Computed values

| Compound | Functional | Remark | Shortest Al–S interatomic distance at charge +1 [Å] | Bader charge of the Al atom in charge state +1 [e] | N_↑ − N_↓ (q = 0) [Bohr magnetons] | Shortest Al–S interatomic distance at charge 0 [Å] | Bader charge of the Al atom in charge state 0 [e] | N_↑ − N_↓ (q = -1) [Bohr magnetons] |
|---|---|---|---|---|---|---|---|---|
| aluminum atom replacing tungsten next to a missing sulfur atom in a free-standing 2H-WS2 monolayer | HSE06 | such sites, shapes and spins missed their lab check | 2.28 | 2.34 | 1 | 2.29 | 2.35 | 0.0 |